rev-vdW-DF2 gives 2H-tungsten ditelluride (P6_3/mmc, no. 194) (under 3 GPa) a strong optical absorption onset E_onset at 10 μm⁻¹ of 1.379 eV, a reflectivity R(λ = 589 nm) of 47.81 %, a n at 589 nm of 4.922, an extinction coefficient κ (λ = 589 nm) of 1.629, a n at 193 nm of 1.662 and an extinction coefficient κ (λ = 193 nm) of 2.279.

r²SCAN+D3(BJ) gives HBr3 (P2_1/m, no. 11) a strong optical absorption onset E_onset at 10 μm⁻¹ of 2.576 eV, a reflectivity R(λ = 589 nm) of 14.23 %, a n at 589 nm of 2.203, an extinction coefficient κ (λ = 589 nm) of 0.122, a n at 193 nm of 1.709 and an extinction coefficient κ (λ = 193 nm) of 0.546.

HSE06 gives Mg2WO5 (Cmcm, no. 63) a strong optical absorption onset E_onset at 10 μm⁻¹ of 4.916 eV, a reflectivity R(λ = 589 nm) of 11.54 %, a n at 589 nm of 2.029, an extinction coefficient κ (λ = 589 nm) of 0.000, a n at 193 nm of 1.689 and an extinction coefficient κ (λ = 193 nm) of 1.487.

DD-r²SCANH gives K2Li4SbAs (Pmm2, no. 25) ((001)-plane biaxial strain: +2.25%) a strong optical absorption onset E_onset at 10 μm⁻¹ of 3.008 eV, a reflectivity R(λ = 589 nm) of 20.31 %, a n at 589 nm of 2.639, an extinction coefficient κ (λ = 589 nm) of 0.052, a n at 193 nm of 0.990 and an extinction coefficient κ (λ = 193 nm) of 1.830.

rSCAN predicts that Ba2OTe (P4/nmm, no. 129) ((001)-plane biaxial strain: -3%) has a strong optical absorption onset E_onset at 10 μm⁻¹ of 3.207 eV, a reflectivity R(λ = 589 nm) of 18.56 %, a n at 589 nm of 2.514, an extinction coefficient κ (λ = 589 nm) of 0.008, a n at 193 nm of 2.099 and an extinction coefficient κ (λ = 193 nm) of 1.668.

PBE0 gives Sr2LuSbO6 (C2/m, no. 12) a strong optical absorption onset E_onset at 10 μm⁻¹ of 6.905 eV, a reflectivity R(λ = 589 nm) of 8.830 %, a n at 589 nm of 1.846, an extinction coefficient κ (λ = 589 nm) of 0.000, a n at 193 nm of 2.259 and an extinction coefficient κ (λ = 193 nm) of 0.056.

Experimentally, ZrSiO4 (zircon, I41/amd) at ambient pressure has a refractive index of 1.93 (at 589 nm, single value listed). PBEsol predicts that reidite (zirconium silicate) (I4_1/a, no. 88) (under 8 GPa) has a strong optical absorption onset E_onset at 10 μm⁻¹ of 4.564 eV, a reflectivity R(λ = 589 nm) of 14.12 %, a n at 589 nm of 2.204, an extinction coefficient κ (λ = 589 nm) of 0.000, a n at 193 nm of 2.699 and an extinction coefficient κ (λ = 193 nm) of 0.614.

In experiments on unstrained SeO2 (P42/mbc), the refractive index is 1.76 (at 589 nm). r²SCAN+rVV10 gives alpha-selenium dioxide ([100] axis strained uniaxially by -3.6%) a strong optical absorption onset E_onset at 10 μm⁻¹ of 4.362 eV, a reflectivity R(λ = 589 nm) of 13.52 %, a n at 589 nm of 2.163, an extinction coefficient κ (λ = 589 nm) of 0.000, a n at 193 nm of 1.982 and an extinction coefficient κ (λ = 193 nm) of 1.256.

LAK gives 2H beta-CuCNS a strong optical absorption onset E_onset at 10 μm⁻¹ of 3.342 eV, a reflectivity R(λ = 589 nm) of 16.22 %, a n at 589 nm of 2.349, an extinction coefficient κ (λ = 589 nm) of 0.000, a n at 193 nm of 1.671 and an extinction coefficient κ (λ = 193 nm) of 0.613.

r²SCANh gives Sn2MgO3 (Pmn2_1, no. 31) a strong optical absorption onset E_onset at 10 μm⁻¹ of 2.489 eV, a reflectivity R(λ = 589 nm) of 20.07 %, a n at 589 nm of 2.623, an extinction coefficient κ (λ = 589 nm) of 0.002, a n at 193 nm of 1.645 and an extinction coefficient κ (λ = 193 nm) of 0.895.

GW (G0W0@HSE06) gives ScBiO4 (Cmmm) a strong optical absorption onset E_onset at 10 μm⁻¹ of 3.713 eV, a reflectivity R(λ = 589 nm) of 13.88 %, a n at 589 nm of 2.188, an extinction coefficient κ (λ = 589 nm) of 0.000, a n at 193 nm of 2.097 and an extinction coefficient κ (λ = 193 nm) of 0.466.

SCAN gives Be6CdHgTe8 (F-43m, no. 216) a strong optical absorption onset E_onset at 10 μm⁻¹ of 2.760 eV, a reflectivity R(λ = 589 nm) of 27.18 %, a n at 589 nm of 3.171, an extinction coefficient κ (λ = 589 nm) of 0.145, a n at 193 nm of 1.540 and an extinction coefficient κ (λ = 193 nm) of 2.668.